With B2GP-PLYP-D3(BJ)//ωB97X-D3(BJ), we obtain for the gas-phase dissociative electron attachment e⁻ + Cu(nacnac)(SMe2) → Cu(SMe2)⁻ (as loosely held pieces) + nacnac (nacnac: N,N'-dimethyl-2,4-pentanediiminato) (remark: not checked against measurements; a ground state's spin is unsure; spin-contaminated) a thermodynamic energy threshold E_thr at 0 K of 3.56 eV.
Calculations on a tin–tellurium defect pair (Sn_Si–Te_Si) in Si-I (charge +1, spin 1/2, about C3v symmetry, nucleus: Si with 3 Si at 2.33 to 2.34 Å and 1 Te at 2.63 Å, with the most spin, mean of 3 alike) with DD-PBE0 on HSE06 geometries (remark: probably depends on the cell's size; the isotropic part lacks core polarization) yield a ²⁹Si a_iso of -9.67 MHz and an anisotropic HF interaction constant b for ²⁹Si (defined by A∥ = a + 2b) of -9.78 MHz.
With DFT-r2SCAN, we obtain for an O atom (bonded to 2 In and 2 Zn; 3.70 Å from the defect) at an O vacancy with one H 4.2 Å away (charge -1; as H on metal; the missing O was bonded to 2 In and 2 Zn; the metals nearest to the vacant site are In at 1.6 Å, Zn at 2.0 Å, Zn at 2.5 Å, In at 3.1 Å and Zn at 3.3 Å) in amorphous In-Zn oxide (In:Zn = 1:2) (remark: such values missed their lab check; a learned potential made the glass; it may ionize in a larger cell; metals trap two of the electrons, and in HSE06 such forms are almost never as stable as charge +1) a C_Q (e²qQ/h) of ¹⁷O of 2.21 MHz and an asymmetry η_Q of the quadrupole coupling tensor of 0.82.
Calculations on the band of the Mo-O stretch of O bonded to Al and Mo (one mode per cell) at the reacting site after the step MoO2Cl2 → MoOCl2* + O* on bare (111)-oriented Al (cell area 1.1 nm²) with r2SCAN+rVV10 (remark: not checked against measurements; the product may have lower forms) yield an infrared band strength per cell for out-of-plane polarisation of 18 km/mol.
With ωB97M-V//ωB97X-D3(BJ), we obtain for gaseous Co(Me-amd)(SiH3) (Me-amd: N,N'-dimethylacetamidinate) a 2S+1 (ground state) of 4.
Calculations on a Ga atom (bonded to 4 O; 3.19 Å from the defect) at interstitial H (charge -1; as a hydroxyl; nearest metals Ga at 2.4 Å, In at 2.7 Å, In at 2.8 Å, Ga at 2.8 Å and In at 3.0 Å) in amorphous In-Ga oxide (In:Ga = 2:1) with LAK on r2SCAN geometries (remark: such values missed their lab check; a learned potential made the glass; it may ionize in a larger cell; metals trap two of the electrons, and in HSE06 such forms are almost never as stable as charge +1) yield a nuclear quadrupole coupling constant C_Q of ⁷¹Ga of -21.4 MHz.
Calculations on an In atom (bonded to 6 O; 2.54 Å from the defect) at interstitial H (charge +1; as a hydroxyl; nearest metals In at 2.5 Å, In at 2.7 Å, In at 2.9 Å, In at 3.0 Å and In at 3.1 Å) in a-InGaO (In:Ga = 3:1) with LAK on r2SCAN geometries (remark: such values missed their lab check, which had only other elements; a learned potential made the glass) yield a ¹¹⁵In nuclear quadrupole coupling constant (C_Q) of -137 MHz.
Calculations on a substrate-free Hf₀.₅Zr₀.₅O₂ film 6 cation layers thick, cut parallel to the (-111) plane of the monoclinic P21/c crystal (Hf and Zr in alternate planes, bare, doped with 1 Y for Hf and 1 interstitial H per 44 Å² cell, dopants in the outermost cation layer) with r2SCAN+rVV10 (remark: not checked against measurements) yield an average effective coordination number of Y of 5.8, a mean distance from Y to its bonded neighbours of 2.274 Å, a mean Bader charge q_B of yttrium of 2.24 e, a shortest d(Y–H) of 3.41 Å and a mean Δ(bond vector) far from dopants of 0.01 Å.
With ωB97M(2) with measured sublimation enthalpies, we obtain for the overall reaction W(CO)₆(g) + 6 HCOOH(g) → W(s) + 6 CO₂(g) + 6 CO(g) + 6 H₂(g) (remark: the same calculation in ωB97M-V missed its lab check) an enthalpy of reaction at 298 K of 2.53 eV.
With PBEsol on HSE06 geometries, we obtain for a fluorine–nitrogen defect pair (F_O–N_O) in C-type Y₂O₃ (charge -1, spin 1/2, about C1 symmetry, nucleus: F with 4 Y at 2.30 to 2.46 Å, part of the defect, 2.32 Å from the atom with the most spin) (remark: this charge is never the stable one; in a test radical the isotropic part was over 25% off the all-electron value) an isotropic ¹⁹F hyperfine coupling constant of 215 MHz and a ¹⁹F axial hyperfine parameter (A∥ − a_iso)/2 of 24.0 MHz.
Calculations on gaseous RuCp2 (name: bis(cyclopentadienyl)ruthenium) with binary-encounter-Bethe (BEB) theory on G0W0 levels//ωB97X-D3(BJ) (remark: not checked against measurements) yield a total electron impact ionisation cross-section at 8 eV of 0.285 Å², a total electron impact ionisation cross-section at 10 eV of 1.86 Å², a total electron impact ionisation cross-section at 12 eV of 3.99 Å², a total electron impact ionisation cross-section at 15 eV of 7.86 Å², a total electron impact ionisation cross-section at 20 eV of 14.5 Å² and a total electron impact ionisation cross-section at 30 eV of 23.9 Å².
With r2SCAN on HSE06 geometries, we obtain for a calcium–germanium defect pair (Ca_Al–Ge_Al) in α-Al₂O₃ (charge +2, spin 1, about C1 symmetry, nucleus: Al with 6 O at 1.80 to 2.15 Å, 5.86 Å from the atom with the most spin) (remark: the isotropic part lacks core polarization) an isotropic hyperfine parameter a for ²⁷Al of -9.38 MHz and a ²⁷Al anisotropic hyperfine constant b (A∥ = a + 2b) of 0.17 MHz.